A (100)-oriented surface of Y₄Si₃ (I4̄3d) (terminated by a half-occupied layer of Si over 2 Y) was studied in r2SCAN, where its vacuum work function equals 3.4 eV.

A (210)-oriented surface of Gd₂GeO₅ (Pnma) (terminated by 3 O over 2 O, from the bulk band edges) was studied in HSE06, where its EA equals 1.9 eV.

The Mg_Lu defect in SrLuCuS₃ (Cmcm) (at the chemical potential limit most favorable to the defect) was studied in r2SCAN with HSE06 band edges, where its formation energy in the 0 charge state with the Fermi level at the valence band maximum equals 1.10 eV and its formation energy in the -1 charge state with the Fermi level at the valence band maximum equals 1.15 eV.

Within r2SCAN+rVV10 with HSE06 band edges, the Er_Cs defect in CsErZnSe₃ (Cmcm) (remark: 4f levels left out) is found to have a transition level ε(2+/0) measured from the VBM of 2.07 eV, a transition level ε(2+/0) measured down from the CBM of 0.98 eV, a transition level ε(0/-) measured from the VBM of 2.38 eV, a transition level ε(0/-) measured down from the CBM of 0.67 eV, a transition level ε(-/2-) measured from the VBM of 2.70 eV and a transition level ε(-/2-) measured down from the CBM of 0.35 eV.

A randomly mixed alloy of Sn(O₀.₉₄₀₅S₀.₀₅₉₅)₂ (P4₂/mnm) was studied in r2SCAN, where its mixing energy equals 68.3 meV per atom, its solid-solution interaction parameter W equals 1.829 eV per shared site, its ρ equals 6.70 g/cc and its departure of the cell volume from Vegard's law (positive if larger) equals -0.2 %.

The (Al_Mg + B_Mg) complex in MgO (Fm3̄m) was studied in PBE0 (remark: Al_Mg–B_Mg can rearrange into a lower defect), where its transition level ε(2+/+) measured from the VBM equals 5.81 eV.

A randomly mixed alloy of BN₀.₉₂₃P₀.₀₇₇ (F4̄3m) was studied in HSE06, where its computed electronic band gap Eg with SOC included equals 4.14 eV.

Within r2SCAN, a (001)-oriented surface of Sr₂InGa₂ (C2/m) (terminated by SrGa over SrGa) is found to have a vacuum work function of 2.7 eV.